According to PBEsol+D3(BJ), tetragonal O$_{2}$P$_{2}$Se (space group I4/mmm) has a density of states within about 0.2 eV of the Fermi energy of 0.133 states/eV per atom.